Simulation summary

| Crystal | Symmetry | System | Method | Remark | Result | measured |
|---|---|---|---|---|---|---|
| magnesium titanium oxide MgTi2O4 | #63 | - | r²SCAN | - | total magnetic moment per atom 0.00 Bohr magnetons per atom | - |
| ordered CoI0.75Br2.25 | #148 | - | r2SCAN+rVV10 | - | total magnetic moment per atom 0.00 Bohr magnetons per atom | - |
| népouite (Ni3Si2O5(OH)4) | #157 | - | r2SCAN+U | - | enthalpy of formation -1.86 eV/atom | - |
| U9B2N9 | #65 | - | r²SCAN | - | crystallographic density Dx 13.65 g cm⁻³; ΔE vs. competing phases 18 meV/atom; cohesive energy 6.64 eV/atom; N(EF) 0.54 per eV per atom | - |
| lithium neodymium oxide LiNdO2 | #166 | - | r²SCAN | 4f moments left out | total magnetic moment per atom 0.00 Bohr magnetons per atom | - |
| CuPO3 | #119 | - | GGA-PBE | - | enthalpy of formation -1.55 eV/atom | - |
| intermetallic Ti4Ni3Al5 | #38 | - | GGA-PBE | - | total magnetic moment per atom 0.27 Bohr magnetons per atom | - |
| uranium manganese carbide UMnC2 | #62 | - | GGA-PBE | - | enthalpy of formation -0.14 eV/atom | - |
| silver gold sulfide AgAuS | #63 | - | HSE06+D3 | - | total magnetic moment per atom 0.00 Bohr magnetons per atom | - |
| intermetallic VMnNi6 | #123 | - | r2SCAN+rVV10 | - | mean atomic volume 10.9 Å^3/atom | - |
| cesium gold iodide CsAuI3 | #12 | - | HSEsol | - | computed energy band gap 1.29 eV | CsAuI3 (distorted perovskite, I4/mmm): optical gap 1.31 eV (optical reflectivity) |
| K2NaAl(BO3)2 | #164 | - | r²SCAN | - | total magnetic moment per atom 0.00 Bohr magnetons per atom | - |
| Hf2B2O7 | C2/m | - | GGA-PBE | - | mean atomic volume 10.2 Å^3/atom | - |
| BaTiF5 | P212121 | - | r²SCAN | - | largest atomic magnetic moment 0.68 μB; saturation magnetization 0.00 T; E(lowest non-FM order) − E(FM) -1 meV per magnetic atom | - |
| Cr4Ge2O9 | C2/m | - | r2SCAN+U | - | total magnetic moment per atom 0.00 Bohr magnetons per atom | - |
| arsenolite (As4O6) | Fd-3m | - | r2SCAN+D4 | - | crystallographic density Dx 3.96 g cm⁻³; ΔE vs. competing phases 9 meV/atom | density 3.86 g/cm³ (arsenolite, 298 K) |
| TiMnBN | #63 | - | r²SCAN | - | mean atomic volume 8.9 Å^3/atom | - |
| GdBrF | #160 | - | r2SCAN+rVV10 | - | computed energy band gap 0.56 eV | - |
| Li2Mn13Ge5 | R3m | - | GGA-PBE | - | enthalpy of formation -0.09 eV/atom | - |
| NaBaPtH3 | P63/mmc | - | HSE06 | - | enthalpy of formation -0.53 eV/atom | - |
| tin bromide SnBr2 | #176 | - | r2SCAN+rVV10 | - | Sn s character of the valence band edge 25 % | - |
| chromium vanadium oxide Cr2V7O10 | #2 | - | r2SCAN+U | - | mean atomic volume 10.3 Å^3/atom | - |
| zinc gallium aluminum telluride Zn2GaAlTe4 | #40 | - | HSE06 | - | computed direct gap Eg^dir 2.43 eV | - |
| TaSiCl8 | #2 | - | r2SCAN+rVV10 | - | computed energy band gap 1.56 eV | - |
| potassium platinum selenide K2PtSe6 | #15 | non-spin-polarized | r2SCAN+rVV10 | - | computed energy band gap 1.11 eV | - |
| uranium osmium iridium boride U2Os4Ir2B | #139 | - | r²SCAN | - | DOS asymmetry about the Fermi level (excess of states just below over just above) -15 %; smaller of the densities of states just below and just above the Fermi level 0.63 per eV per atom | - |
| intermetallic Zr3Tl | #223 | (211) slab | r²SCAN | - | vacuum work function 3.71 eV | - |
| CuNiF5 | P-1 | - | r2SCAN+U | - | enthalpy of formation -1.83 eV/atom | - |
| ytterbium nickel silicide YbNiSi2 | #63 | - | r²SCAN | - | mean atomic volume 16.0 Å^3/atom | - |
| strontium rhenium technetium oxide Sr2ReTcO6 | #87 | transition: Curie | r2SCAN linear response | - | Weiss constant θ from linear-response Jij -1058 K; magnon bandwidth from linear-response theory 310 meV | - |
| Al2GeAs2Te | R3m | - | r²SCAN | - | enthalpy of formation -0.32 eV/atom | - |
| rubidium strontium platinum selenide Rb2SrPtSe5 | #11 | non-spin-polarized | r2SCAN+rVV10 | - | mean atomic volume 28.6 Å^3/atom | - |